{"formula": "MgTaAg6", "sg": "No. 123", "xc": "SevenNet-0 (machine-learned potential)", "remark": "without LO-TO splitting", "highest optical phonon frequency at Γ [1/cm]": 210}
{"formula": "Si", "sg": "C2/m", "xc": "Stillinger-Weber (force field)", "remark": "without LO-TO splitting", "highest optical phonon frequency at Γ [1/cm]": 594, "experimental value": "Si (Fd-3m): highest zone-centre phonon 523 cm⁻¹ (298 K, Raman scattering)"}
{"formula": "SrLa2Se2F4", "sg": "I4/mmm", "xc": "DFT (PBEsol)", "remark": "without LO-TO splitting", "highest optical phonon frequency at Γ [1/cm]": 368}
{"formula": "Gd4SnPTe2", "sg": "No. 10", "xc": "SevenNet-0 (machine-learned potential)", "remark": "without LO-TO splitting", "highest optical phonon frequency at Γ [1/cm]": 269}